Simulation summary

[MACE-MPA-0 (machine-learned potential)] (10-10)-oriented wurtzite SiGe surface, 6.8 Å film, hydrogen-capped: surface energy relative to the bulk and H2 molecules = 0.153 J/m²
[DFT-PBEsol] (110)-oriented zincblende SnGe surface, 11.0 Å film, hydrogen-capped (remark: doubtful: it includes the strain energy of another functional's geometry): surface energy relative to the bulk and H2 molecules = 0.432 J/m²
[SevenNet-l3i5 (machine-learned potential)] (11-20)-oriented SnSi2Ge3 surface [P3m1, no. 156], 4.1 Å film, hydrogen-capped: surface energy relative to the bulk and H2 molecules = 0.351 J/m²
[DFT-PBE] (010)-oriented Ge5Si surface [Imm2, no. 44], 18.2 Å film, hydrogen-capped: surface energy relative to the bulk and H2 molecules = 0.356 J/m²
[PBE+D3] diamond-cubic Ge [Fd-3m], (111) surface, 19.5 Å film, hydrogen-capped: surface energy relative to the bulk and H2 molecules = 0.416 J/m²
[PBEsol+D3] 3C-SiC [F-43m], (110) surface, 6.2 Å film, hydrogen-capped (remark: doubtful: it includes the strain energy of another functional's geometry): surface energy relative to the bulk and H2 molecules = 0.026 J/m²
[DFT-PBEsol] (110)-oriented diamond cubic silicon surface [Fd-3m, no. 227], 9.6 Å film, hydrogen-capped: surface energy relative to the bulk and H2 molecules = 0.183 J/m²
[DFT-PBEsol] (110)-oriented zincblende tin carbide surface, 7.1 Å film, hydrogen-capped: surface energy relative to the bulk and H2 molecules = -0.219 J/m²
[r2SCAN+D3(BJ)-ATM] SnGe3 [P-3m1], (10-10) surface, 10.8 Å film, hydrogen-capped (remark: doubtful: it includes the strain energy of another functional's geometry): surface energy relative to the bulk and H2 molecules = 0.360 J/m²
[DFT (LDA)] (11-20)-oriented SnSiGe2 surface [R3m, no. 160], 4.2 Å film, hydrogen-capped (remark: doubtful: it includes the strain energy of another functional's geometry): surface energy relative to the bulk and H2 molecules = 0.095 J/m²
[DFT-PBEsol] (11-20)-oriented SnSi5 surface [P3m1, no. 156], 4.0 Å film, hydrogen-capped: surface energy relative to the bulk and H2 molecules = 0.146 J/m²
[DFT (r2SCAN)] carbon (C) [Fd-3m, no. 227], (110) slab, 3.8 Å film, hydrogen-capped: surface energy relative to the bulk and H2 molecules = -0.792 J/m²
[DFT (r2SCAN)] (11-20)-oriented Sn2SiGe3 surface [P3m1, no. 156], 6.3 Å film, hydrogen-capped: surface energy relative to the bulk and H2 molecules = 0.284 J/m²
[SevenNet-l3i5 (machine-learned potential)] (100)-oriented Ge4Si surface [C2/m, no. 12], 11.4 Å film, hydrogen-capped (remark: doubtful: the cell's symmetry or starting geometry may have kept it from a lower structure): surface energy relative to the bulk and H2 molecules = 0.511 J/m²
[PET-MAD-S 1.6 (machine-learned potential)] (11-20)-oriented GeSi2 surface [P3m1, no. 156], 5.8 Å film, hydrogen-capped: surface energy relative to the bulk and H2 molecules = 0.289 J/m²
[PET-OMAD-S (machine-learned potential)] (010)-oriented GeSi3 surface [Pmc21, no. 26], 13.4 Å film, hydrogen-capped: surface energy relative to the bulk and H2 molecules = 0.202 J/m²